With B2GP-PLYP-D3(BJ)//ωB97X-D3(BJ), we obtain for the gas-phase dissociation Zr(MeCp)Me(OMe) → ZrMe(OMe) + MeCp (remark: not checked against measurements; a ground state's spin is unsure) a BDE at 0 K of 4.83 eV.
With RPBE//rev-vdW-DF2, we obtain for the reaction Ru(C2H5)Cp(CO)2* → Ru(C2H4)Cp(CO)2* + H* on Ru(0001) precovered with 5.0 C2H5 per nm² (lateral cell area: 1.59 nm²) (remark: the layer rearranges into a higher form than its reference, and a lower one may exist; the search may have missed a lower arrangement of the layer; it binds differently on the clean surface) a transition-state destabilisation relative to the clean surface, both energies referenced to the gas (positive = less stable) of 3.42 eV.
With LDA on r²SCAN geometries, we obtain for the coherent twin boundary with (111) as the twin plane in cubic boron nitride (F-43m) (rotation twin, hole density of 10×10²⁰ /cm³ in the valence band) (remark: not checked against measurements) a planar fault energy of 82.3 mJ/m².
With RPBE//rev-vdW-DF2, we obtain for the surface step CH2C* + O* → CHC* + OH* on the (111) face of platinum (remark: not checked against measurements) a ΔrE for separately adsorbed species of 0.93 eV.
Calculations on MoO(NH)(OH)* dissociation to MoO2(NH)* and H* on the Mo/N termination of β-Mo2N(001) with r²SCAN+rVV10//rev-vdW-DF2 (remark: this method puts whole depositions too far uphill) yield a ΔrE for separately adsorbed species of -0.58 eV.
With HSE06 (relaxed in HSE06), we obtain for the O-site F dopant in amorphous InGaZnO (In/Ga/Zn = 5/1/3) (O site with d(O–Ga) = 1.88 Å and d(O–In) = 2.16, 2.18, 2.23 Å in the defect-free cell) (remark: a learned potential made the glass; not checked against measurements; one site in one model) a V_O filling energy per ½F2 (charge 0 vacant, +1 occupied, εF at the CBM, negative if energy is released) of -4.61 eV and a V_O filling energy per ½F2 (charge +2 vacant, +1 occupied, εF at the CBM, negative if energy is released) of -3.85 eV.
With r²SCAN+rVV10, we obtain for an isolated slab with 3 metal-atom layers built from bulk ferroelectric Pca21 HfO2 in the (111) orientation (polarization along c, H2O adsorbed on both sides, 4 per side per 45 Å² surface cell) (remark: not checked against measurements; some molecules are loosely bound and turn easily; sensitive to the arrangement of H; the k-mesh can miss a band edge) an ionisation energy of the positively polarised face of 5.18 eV, an IP on the negative side of the polarization of 7.64 eV, a P+ surface electron affinity of 0.93 eV, a χ (P⁻ surface) of 3.39 eV and a calculated electronic band gap (counting any surface states) of 4.2 eV.
Calculations on cleavage of fluorine from surface-bound SiF2, with SiF and F both staying adsorbed, on tetragonal WSi2(112) terminated by silicon with r²SCAN+rVV10//rev-vdW-DF2 (remark: not checked against measurements; the surface itself rearranges) yield a ΔrE for separately adsorbed species of -0.14 eV.
Calculations on the reaction CH3C(O)CHC(CH2)O* → CH3C(O)CHCCH2* + O* on Si-terminated IrSi(011) (axes b < a < c) with harmonic transition-state theory on optB88-vdW//rev-vdW-DF2 (remark: the same calculation in rev-vdW-DF2 missed its lab check on barriers) yield a log10 of the forward rate coefficient in s⁻¹ at 200 °C of 1.8, a log10 of the forward rate coefficient in s⁻¹ at 300 °C of 4.0, a log10 of the forward rate coefficient in s⁻¹ at 400 °C of 5.5 and a log10 of the reverse rate constant in s⁻¹ at 300 °C, per site at unit coverages of 9.3.
With r²SCAN-D4//ωB97X-D3(BJ), we obtain for the dissociative attachment process e + SbOBr3 → O⁻ + SbBr3 in the gas phase (remark: not checked against measurements) a thermodynamic threshold energy at 0 K of 1.00 eV.
Calculations on the aqueous Si-Si cleavage reaction between HF and the Si(OH)F2-SiH3 cluster model of silicon (3 additional explicit water molecules, 1 M etchant, associative mechanism) with r²SCAN-D4/SMD//B3LYP-D4 (remark: this method missed its lab check) yield a ΔGRC relative to isolated reactants (T = 25 °C) of 16.1 kJ mol⁻¹, a G(TS1) − ΣG(isolated reactants) at 25 °C (Si–F bond formation and 2 H transfers) of 27.6 kJ mol⁻¹, a Gibbs free energy of the first intermediate (adduct) relative to the separated reactants at 25 °C of 11.3 kJ mol⁻¹, a Gibbs free energy ΔG at 25 °C of the second transition state, in which the Si–Si bond breaks, referenced to infinitely separated reactants of 87.9 kJ mol⁻¹, a ΔG(IM2) relative to isolated reactants (bond cleaved, new group on central atom, T = 25 °C) of 61.3 kJ mol⁻¹ and a ΔG(separated reactants → TS3) at 25 °C with 3 H transfers in TS3 of 60.0 kJ mol⁻¹.
With PBE0-D3(BJ)//ωB97X-D3(BJ), we obtain for gaseous OsMe⁻ (triplet, anion of: methylosmium) (remark: a ground state's spin is unsure) an electronic energy of the quintet relative to the triplet of 0.17 eV.